Computed values

Calculations on interstitial H next to interstitial H in θ-Al2O3 (C2/m) (charge -1, spin 1/2, about C1 symmetry) with DD-PBE0 on HSE06 geometries (remark: this charge is never the stable one) yield an integrated spin density summed over all Al sites of 0.07 electrons, an integrated spin density summed over all H sites of 0.52 electrons and an integrated spin density summed over all O sites of 0.41 electrons.
Calculations on Zn on Al's site next to Zn on Al's site in wurtzite AlN (P63mc) (charge +1, spin 3/2, about Cs symmetry) with HSE06 yield an integrated spin density summed over all Al sites of -0.01 electrons, an integrated spin density summed over all N sites of 2.83 electrons and an integrated spin density summed over all Zn sites of 0.17 electrons.